Within DFT-HSE06, Cs2CaI4 in I4/mmm is found to have an atomic volume of 53 Å³/atom. Within PET-OMat-S (machine-learned potential), FePd2S2 in Ibam is found to have an atomic volume of 15 Å³/atom.